First-principles data

crystal; symmetry; theory; remark; formation energy [eV/atom]
trigonal Ga3AlSe2S2; P3m1; SevenNet-l3i5+D3(BJ) (machine-learned potential); -; -0.68
cubic MnNi3S4; P-43m; GAM; -; -0.24
In2Ga2SbTe3; Imm2; DFT-HSE06; doubtful: it includes the strain energy of another functional's geometry; -0.22
monoclinic Pb2CdZnSe4; Pm; DFT-HSE06; -; -0.61
MoPdS4; P21/c; DFT-PBEsol; -; -0.46
orthorhombic Mg5SnSe4Te2; Pmm2; DFT-PBEsol; -; -0.75
triclinic Zr3Au3Zn3Al2Ga; P-1; r2SCAN+SOC; doubtful: it includes the strain energy of another functional's geometry; -0.50
orthorhombic SrPd3B; Imma; GAM; -; -0.24